First-principles data

Calculations on C$_{16}$H$_{24}$Cl$_2$N$_2$O$_4$ (P-1) with r2SCAN+rVV10 yield a shear modulus of 9.6 GPa, a Young's modulus of 24.5 GPa, a Poisson ratio of 0.27, a density of 1.57 g/cm³, a hydrostatic bulk modulus of 16.8 GPa and a universal anisotropy index of 2.0.